| compound | symmetry | theory | formation enthalpy [eV atom⁻¹] |
|---|---|---|---|
| Ti3AlC | Pm-3m | PBE | -0.60 |